Computed values

1. bare (100)-oriented TiC surface, ordered monolayer of the thiol C6H6S (R-SH → RS* + ½ H2, R = phenyl), coverage 3.06 molecules nm⁻², 2 per surface cell: rev-vdW-DF2 (remark: this kind of calculation missed its lab check; such tilts were far too large) average tail tilt angle from the surface normal 52.5 °
2. bare (110)-oriented RuO₂ surface, ordered monolayer of the carboxylic acid C9H18O2 (R-COOH → RCOO* + H*, R = octyl, H* on a surface anion), coverage 5.1 molecules nm⁻², 2 per surface cell: rev-vdW-DF2 (remark: this kind of calculation missed its lab check; r2SCAN+rVV10's magnetism here may be an artefact; such tilts were far too large; not every molecule is bonded to the surface; protons moved, so the layer isn't quite the equation's product; without spin, though the layer may be magnetic) average tail tilt angle from the surface normal 29 °
3. bare Ag(111) substrate, ordered monolayer of the amine C8H19N (R-NH2 → RNH2*, R = octyl), coverage 3.97 molecules nm⁻², 2 per surface cell: rev-vdW-DF2 (remark: this kind of calculation missed its lab check; such tilts were far too large; not every molecule is bonded to the surface) average tail tilt angle from the surface normal 44.5 °
4. bare (10-10)-oriented GaN surface, ordered monolayer of the thiol C12H10S (R-SH → RS* + H*, R = biphenyl-4-yl, H* on a surface anion), coverage 2.43 molecules nm⁻², 2 per surface cell: rev-vdW-DF2 (remark: this kind of calculation missed its lab check; such tilts were far too large) average tail tilt angle from the surface normal 58.5 °
5. pristine (101) face of TiO₂ in the anatase structure, ordered monolayer of the carboxylic acid C8H8O2 (R-COOH → RCOO* + H*, R = benzyl, H* on a surface anion), coverage 3.45 molecules nm⁻², 2 per surface cell: rev-vdW-DF2 (remark: this kind of calculation missed its lab check; such tilts were far too large) average tail tilt angle from the surface normal 69 °
6. bare (100)-oriented TiN surface, ordered monolayer of the alkyne C20H38 (R-C≡CH → RCC* + ½ H2, R = octadecyl), coverage 4.48 molecules nm⁻², 2 per surface cell: rev-vdW-DF2 (remark: this kind of calculation missed its lab check; such tilts were far too large) average tail tilt angle from the surface normal 36.5 °
7. bare Ta(110), ordered monolayer of the carboxylic acid C7HF5O2 (R-COOH → RCOO* + ½ H2, R = pentafluorophenyl), 4.35 molecules per nm², 2 per cell: rev-vdW-DF2 (remark: this kind of calculation missed its lab check; such tilts were far too large; a carboxylate has bent over, and binds through its carbon too) average tail tilt angle from the surface normal 16.5 °
8. bare rutile SnO₂(110), ordered monolayer of the thiol C11H24S (R-SH → RS* + H*, R = undecyl, H* on a surface anion), coverage 3.11 molecules nm⁻², 2 per surface cell: rev-vdW-DF2 (remark: this kind of calculation missed its lab check; sensitive to the slab's thickness; such tilts were far too large) average tail tilt angle from the surface normal 58.5 °
9. bare tetragonal SrTiO3(001), SrO-ended, ordered monolayer of the alcohol C12H26O (R-OH → RO* + H*, R = dodecyl, H* on a surface anion), coverage 4.95 molecules nm⁻², 3 per surface cell: rev-vdW-DF2 (remark: this kind of calculation missed its lab check; such tilts were far too large) average tail tilt angle from the surface normal 31.7 °
10. bare Al(111) substrate, ordered monolayer of the carboxylic acid C7HF5O2 (R-COOH → RCOO* + ½ H2, R = pentafluorophenyl), coverage 3.63 molecules nm⁻², 2 per surface cell: rev-vdW-DF2 (remark: this kind of calculation missed its lab check; such tilts were far too large) average tail tilt angle from the surface normal 6.5 °
11. clean β-Ga₂O₃(010) slab, ordered monolayer of the alcohol C18H38O (R-OH → RO* + H*, R = octadecyl, H* on a surface anion), coverage 4.37 molecules nm⁻², 3 per surface cell: rev-vdW-DF2 (remark: this kind of calculation missed its lab check; such tilts were far too large) average tail tilt angle from the surface normal 39.7 °
12. bare Pt(111) substrate, ordered monolayer of the thiol C7H8S (R-SH → RS* + ½ H2, R = benzyl), coverage 5 molecules nm⁻², 2 per surface cell: rev-vdW-DF2 (remark: this kind of calculation missed its lab check; such tilts were far too large) average tail tilt angle from the surface normal 12.5 °
13. uncoated hexagonal La₂O₃ (0001), ordered monolayer of the phosphonic acid C8H19O3P (R-PO(OH)2 → RPO3H* + H*, R = octyl, H* on a surface anion), coverage 4.99 molecules nm⁻², 2 per surface cell: rev-vdW-DF2 (remark: this kind of calculation missed its lab check; such tilts were far too large; protons moved, so the layer isn't quite the equation's product; includes a rearrangement of the surface) average tail tilt angle from the surface normal 12.5 °
14. bare rutile GeO₂(110), ordered monolayer of the alcohol C8H18O (R-OH → RO* + H*, R = octyl, H* on a surface anion), coverage 3.74 molecules nm⁻², 2 per surface cell: rev-vdW-DF2 (remark: this kind of calculation missed its lab check; sensitive to the slab's thickness; such tilts were far too large; protons moved, so the layer isn't quite the equation's product) average tail tilt angle from the surface normal 48.5 °
15. bare Ni(111), ordered monolayer of the phosphonic acid C6H7O3P (R-PO(OH)2 → RPO3* + H2, R = phenyl), 3.85 molecules per nm², 2 per cell: rev-vdW-DF2 (remark: this kind of calculation missed its lab check; such tilts were far too large) average tail tilt angle from the surface normal 11 °
16. bare Re(0001) substrate, ordered monolayer of the amine C12H27N (R-NH2 → RNH2*, R = dodecyl), coverage 4.36 molecules nm⁻², 2 per surface cell: rev-vdW-DF2 (remark: this kind of calculation missed its lab check; such tilts were far too large) average tail tilt angle from the surface normal 41 °
17. bare Pd(111) substrate, ordered monolayer of the amine C6H7N (R-NH2 → RNH2*, R = phenyl), coverage 3.81 molecules nm⁻², 2 per surface cell: rev-vdW-DF2 (remark: this kind of calculation missed its lab check; r2SCAN+rVV10's magnetism here may be an artefact; such tilts were far too large) average tail tilt angle from the surface normal 48 °